Calculated properties

BEEF-vdW gives ordered Cu3Zn0.5Cd0.5Sn2O6 (I4mm) (remark: doubtful: it includes the strain energy of another functional's geometry) a mixing energy relative to Cu3CdSn2O6 and Cu3ZnSn2O6 in the P4mm structure of -9.963 meV per atom.